Compound & Symmetry & Case & Functional & Remark & Result \\
\hline
the reaction CH2CHCC* → CHCHCC* + H* on Si-terminated PtSi(011) (axes b < a < c) & - & - & harmonic transition-state theory on rev-vdW-DF2 & this method missed its lab check on barriers & log10 of the backward rate constant in s⁻¹ (300 °C, per site at unit coverages) 1.4 \\
gas-phase dissociative ionization e⁻ + Ru(PhEt)(cod) → Ru(PhEt) + cod⁺ + 2 e⁻ & - & PhEt: ethylbenzene, cod: 1,5-cyclooctadiene & ωB97M-V//ωB97X-D3(BJ) & not checked against measurements; the double hybrid and the other functionals disagree & thermochemical threshold energy at 0 K 12.13 eV \\
breaking of the Si-N bond of the SiN_x model cluster SiF3-NHSi(OH)3 by the HF/H3O⁺ pair in water & - & associative route in 1 M pre-associated etchant with 3 extra explicit solvent waters & PBE0-D3(BJ)/SMD//B3LYP-D4 & this method missed its lab check; ωB97M-V's Si-N barriers are far below those from measured etch rates & Gibbs energy barrier at 25 °C (largest rise from the reactants or any minimum reached first) 38.7 kJ/mol; log10 of the Eyring rate per bond in s⁻¹ (25 °C, 1 mol/L of preassociated etchant) 6.0 \\
inward diffusion of H at the Co/Si-terminated CoSi(100) surface & - & 1.3 H atoms/nm², from its most stable site on the surface to that up to 2.15 Å deep & r²SCAN+rVV10 on rescaled rev-vdW-DF2 geometries & not checked against measurements; the slab may have a lower magnetic state & overall barrier (without zero-point energy) 1.08 eV \\
bulk InF3 & R-3c & etch reaction InF3(s) + Hhfac(g) → InF2(hfac)(g) + HF(g) & RPBE//r²SCAN+rVV10 & only r2SCAN+rVV10 has a lab check's verdict & overall reaction energy per atom removed 1.46 eV \\
Pd3Si-terminated Fe2P-type Pd2Si(0001) / 2.8 O atoms per nm² / Pd3Si2-terminated Fe2P-type Pd2Si(0001) junction & - & bottom-to-top order, close-packed directions parallel, both leads aligned & LAK + Landauer transport & the same calculation in r2SCAN missed its lab check on sharp joins of pure metals; an idealized interface; may not be converged; a lower structure may exist & specific resistance 1.99 fΩ m²; mean electron reflection probability 48.8 %; Landauer conductance per area 0.2451 ×10¹⁵ S/m² \\
yttrium-doped wurtzite Zn$_{0.67}$Mg$_{0.33}$O (8.33% of the cation sites) with 4.17% compensating cation vacancies & - & fully relaxed, single Zn$_{26}$Mg$_{16}$Y$_{4}$O$_{48}$ SQS & HSE06 & not checked against measurements & longitudinal sound speed along c at open circuit 6.35 km/s \\
PtAl & P2$_{1}$3 & freestanding (100) thin film (t = 0.24 nm), 2-atomic-layer slab, Al/Pt termination on both sides, each cleaved 0.92 Å above the next Al/Pt layer, in-plane current along the more conductive <100> direction at 300 K & PBEsol on rescaled r²SCAN geometries & not checked against measurements & ballistic conductance per width 4.21 G₀/nm; ballistic conductance per cross-sectional area 1.34 ×10¹⁵ S/m²; ratio to the bulk's ballistic conductance per area 6.42; ratio to the bulk's conductivity (at the same constant relaxation time) 10.8 \\